hexagonal Sr2Mg6Zn3 (space group P-62m), (10-10) surface, d_slab = 14.7 Å
functional: DFT-PBEsol
work function φ: 3.30 eV

Na2CdBr3Cl (space group Amm2)
functional: DFT-PBEsol
relative permittivity εr (electronic contribution, averaged over directions): 3.106
n_avg (long-wavelength limit, mean over directions): 1.762